Computed values

crystal  space group  system  method  remark  ²⁹Si isotropic hyperfine coupling constant [MHz]  anisotropic ²⁹Si hyperfine constant b (A∥ = a + 2b) [MHz]
3C-SiC  F-43m  Mn on Si's site, 3C polytype, charge -1, spin 2, about Cs symmetry, nucleus: Si with 4 C at 1.82 to 1.89 Å, 3.11 Å from the atom with the most spin, mean of 2 alike  hybrid DFT (HSE06)  the isotropic part lacks core polarization  -6.20  -0.47